DFT results

Crystal, Case, Functional, Remark, "Segregation energy at the most stable site, relative to a substitutional site in bulk CoSi2 (negative = favorable segregation) [eV]"
Cl substituting for Co at the Σ3 (112)[1-10] symmetric tilt grain boundary in fluorite CoSi2, one solute atom per 1.04 nm², r²SCAN, not checked against measurements, -0.38
"Ru_Si at the CoSi2(111) (Si-terminated)/TaN(0001) (WC-type, Ta-terminated) coincidence interface", "one solute atom per 0.86 nm², matched at 7:12 surface cells, rotated by 10.9°, TaN strained by -2.2% and -2.2%", GGA-PBEsol, "not checked against measurements; an idealized interface, with no sites tried inside the TaN; may depend strongly on the coverage; the solute relaxes over 1 Å off that site", -1.12